Calculated properties

formula & symmetry & case & functional & remark & result \\
\hline
clean (110)-oriented NiAl surface & - & surface Ni atom (bonded to H, 6 Al and 4 Ni, and to Al of the adsorbate; level with the adsorbate-free surface's top heavy atom) beside intact adsorbed AlHMe2, θ = 1.08 nm⁻² & r2SCAN+rVV10 & partly dissociated, with a bond stretched by over 18% & bond length Ni-H 1.52 Å; shortest bond length Ni-Al 2.50 Å; longest bond length Ni-Al 2.53 Å; shortest bond length Ni-Ni 2.81 Å; longest bond length Ni-Ni 2.92 Å; bond length Ni-Al (to the adsorbate) 2.52 Å \\
clean tungsten (110) surface & - & reaction HfCp(NMe2)3 → C11H22HfN3* + H* (by C-H scission; HfCp(NMe2)3 = (cyclopentadienyl)tris(dimethylamido)hafnium) at a full inhibitor layer of thiophene (bound by thiophene → C4H4S*; 2.7 per nm²), less one molecule per cell,, supercell area 1.48 nm², p_gas = 10 Pa & transition-state theory on optB88-vdW//r2SCAN+rVV10 & not checked against measurements; from a constrained structure, not a true saddle; its electronic state is in doubt; the true top may be higher; with estimated vibrations & log10 of the rate constant of the reaction from the adsorbed state in s⁻¹ (250 °C) 8.6; log10 of the reverse rate constant in s⁻¹ (250 °C) 4.8; log10 of the reaction probability per collision (250 °C) -0.7 \\
[Ce(NH3)(H2O)8]⁴⁺ in aqueous solution & - & tricapped trigonal prismatic, singlet & B3LYP-D4/C-PCM with no outer waters & - & O-H bond length of the most positive H 0.972 Å; zero-point energy 610.9 kJ/mol; coordination number of Ce 9 \\
zinc telluride (ZnTe) & F-43m & perfect a/2⟨110⟩ edge dislocation with a ⟨110⟩ line on {001}, 1/2⟨110⟩(001) slip system, line along ⟨110⟩, most stable core structure found, dipole array with a core–core distance of 21 Å & DFT (r2SCAN) & not checked against measurements; the crystal between the cell's cores is strongly sheared & line energy (core and elastic parts, mean of the Te and Zn cores) 0.893 eV/Å; prelogarithmic elastic factor 0.354 eV/Å; excess volume per unit length (mean of the Te and Zn cores) 4.9 Å³/Å \\